amorphous In-Ga-Zn oxide (In:Ga:Zn = 3:1:2), O atom (bonded to 3 In at 2.05 to 2.20 Å), defect-free, quenched sample 3 by r²SCAN with semicore states (remark: such values missed their lab check; a learned potential made the glass) => C_Q (e²qQ/h) of ¹⁷O 3.07 MHz
the gas-phase reaction Mo(MeCp)(CO)2(NO) + Si(NH2)4 → Mo(NH2)(CO)2(NO) + Si(NH2)3(cyclo[C(CH3)CHCHCHCH]), second reactant: a molecular model of an amino group; surface modeled: silicon nitride by PW6B95-D3(BJ)//ωB97X-D3(BJ) (remark: not checked against measurements; another of the model's groups binds in the highest saddle, which may lie too low) => singlet TS enthalpy at 298 K with respect to the isolated reactants (step 1 of 2) 151.1 kJ/mol
gaseous Ru(CO)2(PF3), name: dicarbonyl(trifluorophosphine)ruthenium by binary-encounter-Bethe (BEB) theory on Hartree-Fock orbitals with an ωB97M-V threshold (remark: not checked against measurements; Hartree-Fock's electronic state may differ from DFT's) => electron-impact ionization rate constant (Maxwellian EEDF, Te = 2 eV) 5.3e-16 m³/s, electron-impact ionization rate constant (Maxwellian EEDF, Te = 3 eV) 3.3e-15 m³/s, electron-impact ionization rate constant (Maxwellian EEDF, Te = 5 eV) 1.8e-14 m³/s, electron-impact ionization rate constant (Maxwellian EEDF, Te = 10 eV) 9.2e-14 m³/s
HfSiO4 (I41/amd, no. 141), silicon vacancy, net spin 4 μB at charge +2 and 3 μB at charge +1, in a metastable form at charge +1 by DD-r²SCAN (remark: the same atoms are lower as another defect; such values missed their lab check) => photoluminescence linewidth at 0 K for recombination of a conduction-band electron with the defect in charge state +2 0.51 eV
indium zinc oxide (amorphous, 1 In per 2 Zn), Zn atom (bonded to 4 O at 1.91 to 2.02 Å) (the lower in coupling of 2 such), defect-free, quenched sample 1 by LAK on r²SCAN geometries (remark: such values missed their lab check; a learned potential made the glass; the sign means little, as η is near 1) => ⁶⁷Zn quadrupole coupling C_Q (eQV_zz/h) 17.4 MHz
diamond cubic Si, substitutional tin impurity neighboring an interstitial hydrogen atom, net spin 0 μB at charge +1 and 1 μB at charge 0, in a metastable form at charge 0 by HISS (remark: one charge is never the lowest (negative U)) => generalised configuration coordinate offset ΔQ between the +1 and 0 charge states 2.32 amu^½ Å, maximum ionic displacement between the +1 and 0 charge states 0.36 Å
gaseous GeO(OH)⁺, singlet, cation of: hydroxooxogermanium by ωB97X-D3(BJ) => shortest Ge–O bond length (central atom to ligand) 1.590 Å, maximum Ge–O distance (central atom to ligand) 1.672 Å, angle O-Ge-O 173 deg
CH2C(C)CCHCHC(C)CCHO on the (0001) surface of ruthenium by rev-vdW-DF2 => net QTAIM charge on the adsorbate -1.98 e, work function shift on adsorption at 1 adsorbate per 1.59 nm² -0.55 eV, highest adsorbate normal-mode frequency (harmonic approximation) 3114 cm-1
the gas-phase dissociative ionization e⁻ + MoF2Cl4 → MoFCl4⁺ + F + 2 e⁻ by r²SCAN-D4//ωB97X-D3(BJ) (remark: not checked against measurements) => thermochemical threshold Eth(0 K) 12.35 eV
gas-phase dissociation GaMe2(iPr)⁻ → GaMe2 + iPr⁻ by ωB97M-V//ωB97X-D3(BJ) (remark: not checked against measurements; the ion is at best metastable) => energy of dissociation at 0 K 3.03 eV
a-InGaZnO4 with surface OH (rearranged structure) after OH → Cl exchange at 0.9 sites/nm², reaction OH(surface) + 1/2 Cl2(g) → Cl(surface) + 1/2 O2(g) + 1/2 H2(g), 1.16 nm² cell by r²SCAN+rVV10 (remark: not checked against measurements; one patch of a glass that a learned potential made) => mean reaction energy between zero coverage and this coverage 0.63 eV
antipolar ZrO2 (orthorhombic, Pbca, No. 61) with site occupancies of 3.12% Ta (cation) and 1.56% N (anion), stress-free, one quasi-random Zr31TaO63N cell by r2SCAN (remark: not checked against measurements) => energy above the polar orthorhombic phase (Pca2_1) -8.1 meV per formula unit
amorphous In-Ga-Zn-O (In:Ga:Zn = 1:2:1), O atom (bonded to 2 Ga and 1 Zn; 3.17 Å from the defect) at interstitial H (charge -1; as H on metal; nearest metals Zn at 1.6 Å, Ga at 1.8 Å, In at 3.1 Å, Ga at 3.2 Å and Ga at 3.2 Å) by LAK on r²SCAN geometries (remark: such values missed their lab check; a learned potential made the glass; usually not the lowest form at this charge) => C_Q (e²qQ/h) of ¹⁷O 3.64 MHz
gas-phase reaction Al(N(CH3)2)2F → Al(N(CH3)2)F + N(CH3)2 by optB88-vdW//PBE0-D3(BJ) (remark: not checked against measurements) => reaction enthalpy at 298 K 354.6 kJ/mol
Co/Si-terminated CoSi(100) with one Si atom in the outermost plane replaced by Ti by BEEF-vdW on rescaled rev-vdW-DF2 geometries (remark: the same calculation in rev-vdW-DF2 missed its lab check on pure metals; the clean slab may be magnetic) => formation energy of substitutional Ti on the Si site (referenced to the elemental solids) 0.18 eV
asymmetric Σ3 (11-1)/(-1-15) tilt boundary about [1-10] in rock-salt-structured TaC by RPBE (remark: not checked against measurements) => work of separation (W_sep) 3.78 J m⁻²
C54 TiSi2 (Fddd) by optB88-vdW//rev-vdW-DF2 (remark: not checked against measurements) => harmonic formation free energy at 200 °C -0.426 eV per atom, harmonic formation free energy at 300 °C -0.424 eV per atom, harmonic formation free energy at 400 °C -0.422 eV per atom
amorphous In-Ga-Zn-O (In:Ga:Zn = 5:1:6), O atom (bonded to 2 In, 1 Ga and 1 Zn; 2.48 Å from the defect) at interstitial H (charge +1; as a hydroxyl; nearest metals Zn at 2.2 Å, Zn at 2.5 Å, In at 2.6 Å, In at 2.7 Å and Ga at 2.9 Å) by r2SCAN (remark: such values missed their lab check; a learned potential made the glass) => C_Q (e²qQ/h) of ¹⁷O -3.00 MHz, electric field gradient asymmetry parameter 0.68
Si_Al at the Σ5(310)[001] STGB in RuAl (CsCl structure), 1.18 solute atoms per nm² by PBEsol (remark: not checked against measurements) => E_seg at the most stable site vs. the same site type in bulk RuAl (negative if bound) -0.27 eV
isolated slab with 3 metal-atom layers built from bulk ferroelectric Pca21 HfO2 in the (001) orientation, polar axis c, bare by PBEsol on r²SCAN+rVV10 geometries (remark: not checked against measurements) => bulk energy of the parent phase with respect to monoclinic P21/c bulk 60.0 meV per cation
one tin atom on an unsupported 1T-TiS2 monolayer with two sulfur vacancies, one on each side, at the closest possible distance by r²SCAN+rVV10 (remark: this method missed its lab check; includes a lasting relaxation of the sheet; the empty opening is metastable) => depth of the deepest binding site below the free-atom energy (positive if bound) 3.32 eV, ETS (through-sheet penetration, free atom = 0) -1.59 eV, most favourable site energy per Sn atom relative to bulk Sn 0.07 eV, transition-state energy for passing through the sheet, relative to bulk Sn 1.80 eV, energy relative to an adatom on the pristine sheet at its deepest site 0.13 eV, transition-state energy for passing through the sheet, relative to an adatom on the pristine sheet 1.86 eV
MoOCl3 on the (321) surface of molybdenum by detailed balance with unit sticking on r²SCAN+rVV10//rev-vdW-DF2 (remark: the same calculation in rev-vdW-DF2 missed its lab check on binding energies; some starts fell apart, so it may be short-lived) => log10 of the thermal desorption rate constant k_des in s⁻¹ at 200 °C -54.1, log10 of the thermal desorption rate constant k_des in s⁻¹ at 300 °C -41.3, log10 of the thermal desorption rate constant k_des in s⁻¹ at 400 °C -32.4
hydrogenated amorphous silicon, with 10% H (modelled as H12Si108), reaction Si-Si + H2 → Si-H + H-Si of one molecule with one Si-Si bond, at one 2.36 Å bond picked as typical, with the attacked Si bonded to 4 Si, and the leaving Si to 4 Si at angles of 88°, 102° and 111° to the bond by r²SCAN+rVV10 (remark: this method missed its lab check on reaction energies; a learned potential made the glass; other bonds change too; some cells of the glass have a lower form) => reaction free energy ΔG (T = 25 °C, p = 1 bar for each gas) 1.37 eV, reaction free energy ΔG (T = 400 °C, p = 1 bar for each gas) 1.86 eV, reaction free energy ΔG (T = 900 °C, p = 1 bar for each gas) 2.49 eV
gaseous SiMe3(iBu) by PBE0-D3(BJ) => dipole moment of the molecule, μ 0.09 D, HOMO level -7.78 eV, computed HOMO–LUMO gap 7.53 eV, zero-point energy (ZPE) 611.0 kJ/mol, standard absolute molar entropy, 298 K 459 J/(mol K), strongest IR band position (harmonic) 856 cm-1